Computed values

Compound, Symmetry, Case, Method, Remark, Result
hexagonal La2O3, P-3m1, "interstitial K, with the pure elements as reservoirs", r2SCAN with HSE06 band edges, a lower state may be missing; not checked against measurements, formation energy ΔEf with the Fermi level at the center of the bandgap 2.11 eV; stable charge state q at midgap EF 1 e
am-Al2O3 with 7.2 F per nm² of surface, -, "reaction Al(OCH3)* + F* + CH3OH(g) → Al(OCH3)2* + HF(g) at a top Al atom (originally bonded to 2 O and 2 F), 1.11 nm² cell", ωB97M-V//r2SCAN+rVV10, "not checked against measurements; one patch of a glass that a learned potential made; the surface is metastable, as it has a lower form", reaction energy of ligand uptake 0.52 eV